Calculated properties

| Crystal | Symmetry | Theory | Direct absorption edge (α = 1 μm⁻¹) [eV] | Theoretical optical absorption onset relative to Eg [eV] | Direct absorption edge (α = 10 μm⁻¹) [eV] | Direct contribution to the absorption coefficient at 589 nm [per μm] | Ideal solar cell efficiency η (thickness L = 0.5 μm, direct absorption) [%] |
|---|---|---|---|---|---|---|---|
| CsLaMo2O8 | P-3m1 | r²SCAN shifted to the HSE06 gap | 5.70 | 0.05 | 5.85 | 0.00 | 0.0 |
| MgTa2O6 | P321 | r²SCAN shifted to the HSE06 gap | 5.17 | 0.04 | 5.36 | 0.00 | 0.0 |